tetragonal VBa₂O₄ (I4/mmm, No. 139), (001)-oriented surface, 13.3-Å-thick slab
functional: HSE06
net spin moment: 0.14 μ_B/atom